{"compound": "a-InGaZnO₄ (cooling rate 270 K/ps)", "system": "Ga atom (bonded to 4 O at 1.80 to 1.90 Å) (the higher in coupling of 2 such), pristine, quenched model 7", "method": "r2SCAN with semicore states", "remark": "such values missed their lab check; a learned potential made the glass", "gallium-71 quadrupolar coupling C_Q [MHz]": -18.4}